Computed values

| crystal | symmetry | method | ⟨d⟩ from the Zn site to its 4 NNs [Å] |
|---|---|---|---|
| ZnSnO2 | Pm | DFT-PBE | 2.060 |